DFT results

| compound | symmetry | system | method | remark | result |
|---|---|---|---|---|---|
| monoclinic zirconia | - | La dopant on a Zr site next to a missing O atom, charge +2, spin 1/2, on the O site with 3 Zr at a mean 2.09 Å, about C1 symmetry, nucleus: Zr with 7 O at 2.07 to 2.22 Å, 4.37 Å from the atom with the most spin | HSE06 | - | quadrupole coupling eQVzz/h of ⁹¹Zr -40.5 MHz; field-gradient asymmetry η 0.67; net spin on the atom (in its Voronoi cell) 0.001 electrons; net d spin on the atom (in its PAW sphere) -0.001 electrons |
| ordered Hf0.5Zr0.5O2 | Pc | C dopant on an O site next to a Sc dopant on a Hf site, polar orthorhombic phase, Hf and Zr in alternate (001) planes, charge +2, spin 1/2, on the O site with 1 Hf and 2 Zr at a mean 2.11 Å, about C1 symmetry, nucleus: Zr with 6 O at 2.02 to 2.35 Å and 1 C at 2.22 Å, 2.22 Å from the atom with the most spin | r2SCAN on HSE06 geometries | - | quadrupole coupling eQVzz/h of ⁹¹Zr 68.8 MHz; net spin on the atom (in its Voronoi cell) 0.101 electrons |
| zirconium silicate | I41/amd | Al dopant on a Si site, charge 0, spin 1/2, about Cs symmetry, nucleus: Zr with 8 O at 2.10 to 2.36 Å, 2.36 Å from the atom with the most spin | r2SCAN on HSE06 geometries | a lower, rearranged state exists | quadrupole coupling eQVzz/h of ⁹¹Zr -18.4 MHz; net spin on the atom (in its Voronoi cell) -0.010 electrons |